Simulation summary

an interstitial F atom beneath the ZrSi₂(021) surface with Si termination (axes c < a < b, the most weakly bound atom of an adsorbed layer of 4.9 F atoms/nm² (3 per cell), with the others left on the surface, most stable site 2.58 to 5.16 Å deep) was studied in r2SCAN+rVV10 on rescaled rev-vdW-DF2 geometries (remark: the same calculation in rev-vdW-DF2 missed its lab check on pure metals), where its energy relative to the F adatom equals 2.68 eV.